Computed values

r2SCAN on HSE06 geometries gives the Cu$_{Al}$ defect in α-Al$_{2}$O$_{3}$ (charge -1, spin 1/2, about C1 symmetry, nucleus: O with 3 Al at 1.80 to 1.91 Å and 1 Cu at 2.16 Å, 2.16 Å from the atom with the most spin) (remark: in a test radical the isotropic part was over 25% off the all-electron value) an isotropic ¹⁷O hyperfine coupling a of -9.00 MHz and an axial ¹⁷O hyperfine coupling b (A∥ = a + 2b) of -4.97 MHz.
hybrid DFT (HSE06) predicts that the Hf$_{Si}$–v$_{O}$ complex in alpha-quartz SiO$_{2}$ (charge +1, spin 1/2, about C1 symmetry, nucleus: O with 1 Si at 1.62 Å and 1 Hf at 1.88 Å, 4.02 Å from the atom with the most spin) (remark: this charge is never the stable one) has an isotropic ¹⁷O hyperfine coupling a of -3.44 MHz, an axial ¹⁷O hyperfine coupling b (A∥ = a + 2b) of -0.49 MHz, a quadrupole coupling eQVzz/h of ¹⁷O of -3.17 MHz, a field-gradient asymmetry η of 0.36, a net spin on the atom (in its Voronoi cell) of 0.002 electrons and a net p spin on the atom (in its PAW sphere) of -0.002 electrons.
DD-PBE0 on HSE06 geometries predicts that Si on Hf's site next to a vacancy of Hf in monoclinic HfO2 (P21/c) (charge -3, spin 1/2, about C1 symmetry, nucleus: O with 4 Hf at 2.13 to 2.24 Å, 2.75 Å from the atom with the most spin) has an isotropic ¹⁷O hyperfine coupling a of -3.52 MHz, an axial ¹⁷O hyperfine coupling b (A∥ = a + 2b) of -3.14 MHz, a quadrupole coupling eQVzz/h of ¹⁷O of -0.59 MHz and a net spin on the atom (in its Voronoi cell) of 0.015 electrons.
DD-PBE0 on HSE06 geometries gives the Sn$_{Ti}$ defect in anatase TiO$_{2}$ (No. 141) (charge +1, spin 1/2, about C2v symmetry, nucleus: O with 3 Ti at 1.92 to 1.99 Å, 2.71 Å from the atom with the most spin, mean of 4 alike) an isotropic ¹⁷O hyperfine coupling a of -8.35 MHz, an axial ¹⁷O hyperfine coupling b (A∥ = a + 2b) of -8.34 MHz and a net spin on the atom (in its Voronoi cell) of 0.049 electrons.
hybrid DFT (HSE06) gives Ru on Zn's site in wurtzite ZnO (P63mc) (charge +3, spin 1/2, about Cs symmetry, nucleus: O with 3 Zn at 1.96 to 1.99 Å and 1 Ru at 2.08 Å, 2.08 Å from the atom with the most spin) an isotropic ¹⁷O hyperfine coupling a of 3.44 MHz, an axial ¹⁷O hyperfine coupling b (A∥ = a + 2b) of -1.75 MHz, a quadrupole coupling eQVzz/h of ¹⁷O of -2.24 MHz, a field-gradient asymmetry η of 0.42, a net spin on the atom (in its Voronoi cell) of 0.004 electrons and a net p spin on the atom (in its PAW sphere) of -0.003 electrons.
DD-PBE0 on HSE06 geometries predicts that the La$_{Zr}$ defect in ordered Hf$_{0.5}$Zr$_{0.5}$O$_{2}$ (No. 7) (polar orthorhombic phase, Hf and Zr in alternate (001) planes, charge +2, spin 3/2, about C1 symmetry, nucleus: O with 2 Zr at 2.16 to 2.20 Å, 1 Hf at 2.25 Å and 1 O at 2.30 Å, with the most spin) (remark: a lower, rearranged state exists; the ground state is unsure; the defect's images may have set the spin's place) has an isotropic ¹⁷O hyperfine coupling a of -17.3 MHz, an axial ¹⁷O hyperfine coupling b (A∥ = a + 2b) of -30.9 MHz, a quadrupole coupling eQVzz/h of ¹⁷O of -9.07 MHz and a net spin on the atom (in its Voronoi cell) of 0.601 electrons.
PBEsol on HSE06 geometries gives a vacancy of Ge next to a vacancy of O in rutile GeO2 (P42/mnm) (charge -1, spin 1/2, about Cs symmetry, nucleus: O with 2 Ge at 1.78 Å, 2.78 Å from the atom with the most spin, mean of 2 alike) an isotropic ¹⁷O hyperfine coupling a of -7.42 MHz, an axial ¹⁷O hyperfine coupling b (A∥ = a + 2b) of -9.67 MHz and a net spin on the atom (in its Voronoi cell) of 0.063 electrons.
hybrid DFT (HSE06) gives the N$_{O}$–H$_{i}$ complex in tetragonal rutile SnO$_{2}$ (charge +1, spin 1/2, about Cs symmetry, nucleus: O with 3 Sn at 2.05 to 2.09 Å, 2.9 Å from the atom with the most spin, mean of 2 alike) (remark: a lower, rearranged state exists) an isotropic ¹⁷O hyperfine coupling a of -2.40 MHz, an axial ¹⁷O hyperfine coupling b (A∥ = a + 2b) of -2.76 MHz, a quadrupole coupling eQVzz/h of ¹⁷O of 6.57 MHz, a field-gradient asymmetry η of 0.23, a net spin on the atom (in its Voronoi cell) of 0.013 electrons and a net p spin on the atom (in its PAW sphere) of 0.011 electrons.
hybrid DFT (HSE06) predicts that N on O's site in InGaZnO4 (P2/m) (Ga and Zn ordered in rows, charge 0, spin 1/2, on the O site with 2 Ga and 2 Zn at a mean 2.03 Å, about Cs symmetry, nucleus: O with 1 Zn at 2.00 Å and 3 In at 2.15 to 2.16 Å, 2.93 Å from the atom with the most spin) has an isotropic ¹⁷O hyperfine coupling a of -8.62 MHz, an axial ¹⁷O hyperfine coupling b (A∥ = a + 2b) of -4.02 MHz, a quadrupole coupling eQVzz/h of ¹⁷O of 0.55 MHz, a field-gradient asymmetry η of 0.10, a net spin on the atom (in its Voronoi cell) of 0.021 electrons and a net s spin on the atom (in its PAW sphere) of 0.001 electrons.